HSEsol gives Nb2 Ta1 Ti1 Zn12 [I4/mmm] (remark: doubtful: it includes the strain energy of another functional's geometry) an energy of mixing from TaNbZn6 and TiNbZn6 in the P4/mmm structure of -3.985 meV/atom.